| formula | system | method | remark | result |
|---|---|---|---|---|
| oxygen vacancy in amorphous InGaZnO$_4$ | 168-atom sample no. 8, Fermi level at the conduction band minimum, against ½O2 | HISS | a learned potential made the glass; not checked against measurements; corrected for the glass's own relaxation; a lower path may be missing | E$_f$ + E$_m$ (lowest formation energy, long-range migration barrier), q = +2 4.71 eV |
| amorphous SiO2 with 4.1 OH per nm² | reaction C2H2N3* + H* → triazole at a full inhibitor layer of 1,2,4-triazole (bound by triazole + OH* → C2H2N3* + H2O; 3.4 per nm²), 1.45 nm² cell | transition-state theory on ωB97M-V//r2SCAN+rVV10 | r2SCAN+rVV10 missed its lab check on layers' densities and losses; a lower path may exist; one patch of a glass that a learned potential made; the products lie above the transition state; the slab has a lower form | E$_a$(forward, 250 °C) in the Arrhenius rate law 1.08 eV; log10[k₊ (s⁻¹)] for the forward reaction at 250 °C 2.2 |
| wurtzite AlN(0001) sandwiched between short-circuited Ru(0001) electrodes | 8 cation planes thick, hcp Ru strained to fit the film, abrupt single-domain model, at the interface that the polarization points away from | r2SCAN+rVV10 | not checked against measurements | N(film)–Ru(electrode) contacts per unit interface area 16.0 per nm²; shortest N(film)–Ru(electrode) distance 2.16 Å; average contact length d$_{avg}$ from nitrogen in the film to ruthenium in the electrode 2.30 Å; Al(film)–Ru(electrode) contacts per unit interface area 20.0 per nm²; shortest Al(film)–Ru(electrode) distance 2.76 Å; average contact length d$_{avg}$ from aluminum in the film to ruthenium in the electrode 2.96 Å |
| gas-phase dissociative electron attachment e⁻ + MoCpH(CO)3 → MoCp(CO)3⁻ + H | - | r2SCAN-D4//ωB97X-D3(BJ) | not checked against measurements | thermochemical reaction threshold ΔE(0 K) 0.18 eV |